Computed values

| Crystal | Space group | Method | Heat of formation [eV atom⁻¹] |
|---|---|---|---|
| ordered W₀.₂Mo₀.₈ | C2/m | r2SCAN | 0.0 |